Computed values

Formula	Symmetry	Functional	Atomic volume [Å^3/atom]
As3Se2SCl3	R3	rVV10	24.1
K4AuCuAs2	C2/m	MS1	29.1
MoV2Si2	P4/mbm	DFT (r2SCAN)	13.4
AgBS2	I-42d	DFT (r2SCAN)	16.1